DFT results

Formula, Space group, Case, Theory, Magnetic moment [μB per atom]
NiO4V, P2/c, uniaxial [010] strain of -2.25%, HSE06 hybrid DFT, 0.17